## CsISO2 (space group Cm)
r2SCAN meta-GGA results
mean atomic volume: 27.7 Å³ per atom

## AlGaN2 (space group R3m)
PET-MAD-S 1.6+D3(BJ) (machine-learned potential) results
mean atomic volume: 10.8 Å³ per atom

## SnCdCu2SeTe3 (space group Cm), [010] axis strained uniaxially by -1.5%
DFT (PBEsol) results
mean atomic volume: 27.8 Å³ per atom

## In2Ga2AsSb3 (space group Pm)
DFT-LDA results
mean atomic volume: 29.1 Å³ per atom

## ZnBeS2 (space group P-4m2)
DFT (PBEsol) results
mean atomic volume: 16.6 Å³ per atom

## NaAlSiSe4 (space group I-4)
HSE12 results
mean atomic volume: 26.4 Å³ per atom

## Al6Cu2Ru3Fe (space group I4mm)
PET-OMat-S (machine-learned potential) results
mean atomic volume: 13.2 Å³ per atom

## Al3Ga2As5 (space group R3m)
DFT (PBEsol) results
mean atomic volume: 22.8 Å³ per atom

## Bi2Mg2RbCs (space group P4mm)
DFT (PBEsol) results
mean atomic volume: 36.4 Å³ per atom

## ZrTiS4 (space group Imma)
DFT-LDA results
mean atomic volume: 20.0 Å³ per atom

## RbCsO (space group F-43m)
MS2 results
mean atomic volume: 28.2 Å³ per atom

## MgZnSSe (space group R3m), -0.8% biaxial strain in the (10-10) plane
DFT (PBEsol) results
mean atomic volume: 22.3 Å³ per atom

## Pb2Zn2SeSTe2 (space group Pm)
DFT (PBEsol) results
mean atomic volume: 27.8 Å³ per atom

## ZnHg3Se3Te (space group Pm)
PET-OMat-S (machine-learned potential) results
mean atomic volume: 30.4 Å³ per atom

## Zr2HfLu (space group Cmmm)
optB86b-vdW results
mean atomic volume: 23.3 Å³ per atom

## Cd7Sn3 (space group C2/m)
HSE06 hybrid DFT results
mean atomic volume: 24.1 Å³ per atom